First-principles data

According to HSE, LaPtAsO [P4/nmm] (remark: doubtful: it includes the strain energy of another functional's geometry) has a formation energy from the elements of -2.0 eV per atom.
At the HSE level, MnCu2Zn [P4/mmm] (remark: doubtful: it includes the strain energy of another functional's geometry) shows a formation energy from the elements of 0.0 eV per atom.